Calculations on a B1-MgO/B1-CaO (111) superlattice (2 and 2 cation planes in turn, stress-free, space group R-3m, pseudocubic axes a ≤ b ≤ c) with PBEsol on r2SCAN+rVV10 geometries (remark: this method missed its lab check) yield an optical permittivity along a of 3.66, an optical permittivity along b of 3.66 and an optical permittivity along c of 3.66.
Calculations on Y incorporated on the Ta sublattice (Y_Ta) in tantalum aluminum carbide Ta2AlC [#194] with r2SCAN (remark: not checked against measurements) yield a solution energy (against bulk Y and bulk Ta) of 0.82 eV.
With TASK on r2SCAN geometries, we obtain for β-Ga2O3 (space group C2/m) doped with 3.2×10²¹ cm⁻³ V (8.33% substitution on the Ga sublattice) (periodic array of neutral dopants, site beside 6 O, at the undoped r2SCAN lattice, no spin-orbit coupling) (remark: not checked against measurements) a computed mean energy of the second-lowest majority-spin V d level in the gap (above the valence band edge) of 3.50 eV, a computed bottom of the second-lowest majority-spin V d level in the gap (above the valence band edge) of 3.45 eV, a computed top of the second-lowest majority-spin V d level in the gap (above the valence band edge) of 3.52 eV, a filling of the second-lowest majority-spin V d level in the gap of 0.0 % and a share on V of the second-lowest majority-spin V d level in the gap of 89 %.
With RPBE//rev-vdW-DF2, we obtain for splitting of chemisorbed AlH3Cl into adsorbed AlH2Cl and a hydrogen adatom on Al-terminated Ni2Al3(10-11) an activation barrier from the adsorbed reactant of 0.34 eV.
Calculations on an S atom (in ClOS; bonded to O and Cl, and to O of the surface) of reacted SOCl2 (split into ClOS (on O and Zr) and Cl (on Zr)) on bare, unpassivated (-111) surface of the monoclinic polymorph of ZrO2 (coverage 0.75 per nm²) with r2SCAN+rVV10 (remark: other products may be lower) yield a bond length S-O of 1.46 Å, a bond length S-Cl of 2.38 Å, a bond length S-O (to the surface) of 1.52 Å and a height above the adsorbate-free surface's top heavy atom of 1.4 Å.
Calculations on C incorporated on the O sublattice neighboring a vacant O site (C_O–Va_O) in baddeleyite-type HfO2 (on the O site with 4 Hf neighbours at a mean 2.20 Å and the O site with 3 Hf neighbours at a mean 2.08 Å, net spin 1 μB at charge +1 and 0 μB at charge 0) with DD-r2SCAN (remark: one charge is never the lowest (negative U); such values missed their lab check) yield a relaxation energy (charge +1, from the geometry of charge 0) of 1.04 eV, a Huang Rhys factor (charge +1, from the geometry of charge 0) of 33, an effective phonon energy (charge +1, along the +1/0 configuration coordinate) of 26 meV, a relaxation energy (charge 0, from the geometry of charge +1) of 1.09 eV, a Huang Rhys factor (charge 0, from the geometry of charge +1) of 32 and an effective phonon energy (charge 0, along the +1/0 configuration coordinate) of 28 meV.
Calculations on the reactant complex of the gas-phase oxidative addition Ir(hfac)(CO) + HCl → IrH(hfac)Cl(CO) (singlet; hfac: hexafluoroacetylacetonate) with ωB97X-D3(BJ) yield an entropy at 298 K and 1 bar relative to the separated reactants of -134.2 J/(mol K) and a total Hirshfeld charge on the first reactant's atoms of -0.27 e.
With HSE06, we obtain for F incorporated on the O sublattice (F_O) in ZrSiO4 [#141] (charge 0, spin 1/2, about Cs symmetry, nucleus: O with 1 Si at 1.63 Å and 2 Zr at 2.20 to 2.26 Å, 2.26 Å from the atom with the most spin) (remark: this charge is never the stable one) a principal ¹⁷O hyperfine value (smallest in size) of 4.80 MHz, a principal ¹⁷O hyperfine value (middle in size) of 6.74 MHz, a principal ¹⁷O hyperfine value (largest in size) of 6.76 MHz and a core-polarization part of the isotropic ¹⁷O hyperfine coupling of -0.83 MHz.
With harmonic transition-state theory on RPBE//rev-vdW-DF2, we obtain for Mo((CH3)3CN)2(N(CH3)2)2* dissociating to Mo((CH3)3CN)2(CH3NCH2)(N(CH3)2)* + H* on Mo(110) with θ(Zn) = 14.3 nm⁻² (1.75 nm² cell) (remark: may be too fast, as any rise to the separated fragments isn't counted) a log10 of the reaction probability per collision from the gas (300 °C) of -32.6.
With r2SCAN+rVV10, we obtain for the band of the O-H stretch of weakly hydrogen-bonded OH bonded to Si (the lower in wavenumber of 2 such; one mode per cell) at the reacting site before the step O-HfI3* + H2S → O-HfI2(SH)* + HI (earlier: HfI4 binds at O-H and loses I as HI) on α-cristobalite SiO2(101) surface with 4.9 single silanol groups per nm² (1.6 nm² cell) (remark: such values missed their lab check in r2SCAN+rVV10) a harmonic wavenumber of 3617 cm-1 and a harmonic wavenumber with D in place of H of 2635 cm-1.
Calculations on interstitial-type O defect near the boundary of non-crystalline HfO2 on non-crystalline Al2O3 (1.9 Å into the amorphous Al2O3 from interface 1, bonded to 1 Al + 2 Hf at charge +2, bonded to 2 Al + 1 Hf at charge -2) with TASK (remark: one site in one model; the defect moves or rebonds away from this site; not converged with the cell's size; its depth differs with its charge; the same calculation in HSE06 missed its lab check) yield a transition level above valence band of amorphous HfO2 (0/-2) of 1.58 eV.
Calculations on a Ga atom (bonded to 4 O; 3.39 Å from the defect) at an O vacancy (charge 0; the missing O was bonded to 2 Ga and 1 Zn; nearest metals Zn at 1.4 Å, Ga at 1.7 Å, Ga at 3.0 Å, Ga at 3.1 Å and Ga at 3.4 Å) in a-Ga-Zn-O (cation ratio Ga:Zn = 1:1) with r2SCAN (remark: not checked against measurements; a learned potential made the glass; with the core hole its sign may differ) yield an initial-state Ga 1s binding-energy shift (relative to its element's mean in the defect-free film) of -0.33 eV and an initial-state Ga 1s binding-energy shift (relative to the same atom without the defect) of 0.08 eV.
With harmonic transition-state theory on r2SCAN+rVV10//rev-vdW-DF2, we obtain for the SiHCl3* → SiHCl2* + Cl* step on Si-terminated NbSi2(10-12) at a CH3O precoverage of 3.9 nm⁻² (1.53 nm² cell) (remark: the same calculation in rev-vdW-DF2 missed its lab check on clean surfaces' barriers; it may split as it lands; the path may rise further; only an estimate, as no saddle converged; may be too fast, as any rise to the separated fragments isn't counted) a log10 of the forward rate constant in s⁻¹ (200 °C) of 7.3, a log10 of the forward rate constant in s⁻¹ (300 °C) of 8.1 and a log10 of the forward rate constant in s⁻¹ (400 °C) of 8.7.
With rev-vdW-DF2, we obtain for CH4* → CH3* + H* on the Al-terminated D0₂₃ ZrAl3(110) surface (remark: not checked against measurements) a reaction energy (each species adsorbed separately) of 0.12 eV.
Calculations on ZrO2 in the antipolar Pbca structure with a cation-site Ti doping level of 12.5% (clamped to the polar phase's (111) plane at -2% biaxial strain, in its own lowest orientation, one quasi-random Zr28Ti4O64 cell) with r2SCAN+rVV10 (remark: not checked against measurements) yield a shortest edge of the pseudocubic cell of 4.959 Å, a middle edge of the pseudocubic cell of 5.016 Å and a longest edge of the pseudocubic cell of 5.197 Å.
Calculations on Re-doped 2H-MoTe2 (P63/mmc) with 3.12% of Mo sites substituted (4.1×10²⁰ cm⁻³) (bulk layered crystal, periodic array of neutral dopants, at the undoped r2SCAN+rVV10 lattice, site symmetry mm2, no spin-orbit coupling) with LAK on r2SCAN+rVV10 geometries (remark: not checked against measurements; another form is close in energy, and other methods may prefer it) yield a band velocity relative to the undoped band's (corrected for the array's band folding, conduction band, at the level that one electron per dopant would reach) of 0.98, a spectral weight kept by the unfolded band (conduction band, at the level that one electron per dopant would reach) of 91 %, a share of the band on Re (conduction band, at the level that one electron per dopant would reach) of 3.2 % and a share of the band on the replaced atom before doping (conduction band, at the level that one electron per dopant would reach) of 2.3 %.